optB88-vdW//rev-vdW-DF2 run on surface reaction CHCHCHCHCHCC* + O* ⟶ CCHCHCHCHCC* + OH* on the Mo(110) slab (remark: the same calculation in rev-vdW-DF2 missed its lab check) finished: E_TS − E_IS, with the reactants adsorbed separately as the initial state = 1.61 eV
RPBE//rev-vdW-DF2 run on reaction Ru(C6H6)(chd)* + O* → Ru(cyclo[CH2CHCHCHCHCH])(C6H6)* + OH* on Ru(0001), chd: 1,3-cyclohexadiene finished: E_TS − E_IS, with the reactants adsorbed separately as the initial state = 1.76 eV
r2SCAN+rVV10//rev-vdW-DF2 run on surface reaction CHCHCHCHCHO* + O* ⟶ CHCHCHCHCO* + OH* on the Rh(111) slab (remark: the same calculation in rev-vdW-DF2 missed its lab check; a lower path, on which other bonds change too, may exist; the slab's lower magnetic state isn't used) finished: E_TS − E_IS, with the reactants adsorbed separately as the initial state = 1.80 eV
RPBE//rev-vdW-DF2 run on the reaction IrCp(CO)2* + O* → Ir(CO)2* + cyclo[CH(O)CHCHCHCH]* on Ir(211) (remark: a pose with a barely broken bond is lower; a much lower path may exist; only an estimate, as no saddle converged) finished: E_TS − E_IS, with the reactants adsorbed separately as the initial state = 2.65 eV